Calculated properties

Ga₃B₃N₅As (space group P3m1, trigonal), external pressure of 2 GPa; r2SCAN+rVV10; ΔV/V: -1.562 %
Au₂O₃I (space group R3̄m, rhombohedral), external pressure of 8 GPa; PBEsol; ΔV/V: -9.255 %
Sn2GeSi (space group P-4m2), at 1.5 GPa; PBEsol; ΔV/V: -2.519 %
PbGe₂C (space group P3m1, trigonal), external pressure of 1 GPa; rev-vdW-DF2; ΔV/V: -1.450 %
GaAlO₃ (space group R32, rhombohedral), external pressure of 2.5 GPa; PBE; ΔV/V: -1.134 %
zircon-type LuPO4 (space group I41/amd), at 5 GPa; PBEsol; ΔV/V: -2.970 %
CdTi₄P₄S (space group I4/mmm, tetragonal), external pressure of 4 GPa; PBEsol; ΔV/V: -4.418 %
CaSnO₃ (space group R3m, rhombohedral), external pressure of 16 GPa; LDA; ΔV/V: -8.352 %
2H-CuAlO2 (space group P63/mmc), at 15 GPa; PBEsol; ΔV/V: -7.162 %
Li2TaSbO6 (space group P4/m), at 12 GPa; PBE; ΔV/V: -6.625 %
Ge₂SiC (space group P3m1, trigonal), external pressure of 1.5 GPa; rev-vdW-DF2; ΔV/V: -2.442 %
Ge3SiC2 (space group P3m1), at 4 GPa; r²SCAN; ΔV/V: -3.985 %
GeSnSSe (space group R3m, rhombohedral), external pressure of 8 GPa; PBEsol; ΔV/V: -10.88 %
Ti₄CrN₅ (space group R3̄m, rhombohedral), external pressure of 12 GPa; PBE; ΔV/V: -4.014 %
NbSiC2 (space group P63mc), at 8 GPa; PBE; ΔV/V: -3.825 %
Pd₈In₃Sn (space group P6̄m2, hexagonal), external pressure of 4 GPa; r²SCAN; ΔV/V: -2.477 %
Co₂GaSn (space group P4/mmm, tetragonal), external pressure of 6 GPa; PBE; ΔV/V: -3.755 %
MoReP₂Cl₂ (space group P6̄m2, hexagonal), external pressure of 4 GPa; PBE+D3(BJ); ΔV/V: -5.175 %
K₂ZrMoO₆ (space group P4/mmm, tetragonal), external pressure of 6 GPa; r²SCAN; ΔV/V: -3.370 %
TiTa2NbN4 (space group R3m), at 4 GPa; r²SCAN; ΔV/V: -1.180 %
Ba₂SrO₃ (space group P3̄m1, trigonal), external pressure of 4 GPa; PBE; ΔV/V: -4.814 %